Computed values

## monoclinic InSb₃Se₆(010) [P2₁/m], 6.1 Å film
LDA results
EA: 4.59 eV

## SrBiBS4 [C2/m], (110) surface, 11.2 Å film
PBEsol results
EA: 3.49 eV

## monoclinic ordered Mg₀.₂₅Zn₀.₇₅S(010) [Cm], 9.6 Å film
HISS results
EA: 2.89 eV

## orthorhombic sodium indium iodide (NaIn₂I₃) [Immm], (001) surface plane, 7.2 Å film
PBEsol results
EA: 3.61 eV

## tetragonal magnesium silver aluminum sulfide (Mg₂AgAlS₄) [I4̄2m], (100) surface plane, 14.2 Å film
PBEsol+D3(BJ) results
EA: 4.53 eV

## orthorhombic cesium palladium hydride (Cs₂PdH₂) [Pnnm], (001) surface plane, 10.8 Å film
optB88-vdW results
EA: 1.54 eV

## orthorhombic LiLa₂O₃H(010) [Immm], 7.5 Å film
N12-SX results
EA: 1.14 eV

## cesium vanadium sulfide (CsVS₃), (100) thin film, about 10 Å thick (on the ordered crystal's own axes), with Se for the outermost S
HSE06 results
EA: 3.84 eV

## MgRuO4, (001) film, about 8 Å thick ({101} on the underlying tetragonal axes)
HSE06 results
remark: doubtful
EA: 5.85 eV

## TlSe-type KInS₂(101), 12.6 Å film
PBEsol results
EA: 2.51 eV

## HfZr2S6 [P-31m], sheet, 2 layers
HSEsol results
EA: 5.16 eV

## rhombohedral Al₂B₃P₄As(112̄0) [R3m], 5.2 Å film
r2SCAN+D4 results
remark: doubtful: the cells may differ in a second way, such as a distortion that only some of them made, so their differences needn't come from the stated change
EA: 5.13 eV

## PbSnS2 [C2/m], (010) surface, 4.1 Å film
LDA results
EA: 3.66 eV

## orthorhombic In₂SnTeO₈(010) [Cmmm], 10.5 Å film
r2SCAN+D3(BJ)-ATM results
EA: 5.97 eV

## tetragonal ordered Mg₀.₂Cd₀.₄Hg₀.₄Se(100) [I4̄m2], 4.3 Å film
WC results
EA: 3.92 eV

## tetragonal In₂GaAs₂Sb(100) [I4̄m2], 6.4 Å film
r2SCAN results
EA: 4.52 eV